Calculated properties

Compound, Space group, Functional, Remark, net spin moment [Bohr magnetons per atom]
Zr2Fe5SnB2, P4/mbm, r2SCAN meta-GGA, -, 0.00
cubic Ti-Nb-V-Al compound TiNbVAl, "F-43m, No. 216", r2SCAN meta-GGA, -, 0.25
cubic hafnium zirconium nitride HfZr3N3, "Pm-3m, No. 221", r2SCAN meta-GGA, the magnetic order is undecided, 0.11
orthorhombic nickel oxide Ni2O, "Imma, No. 74", r2SCAN+U, -, 0.69
orthorhombic GeTaN3, "Pnma, No. 62", r2SCAN meta-GGA, -, 0.00
AgInZrTe4, P4122, r2SCAN+rVV10, -, 0.00
Ge2Sb4Se3, R-3m, r2SCAN+D4, -, 0.00
cubic Rb-Mn-Ga compound RbMnGa3, "Pm-3m, No. 221", r2SCAN meta-GGA, -, 0.19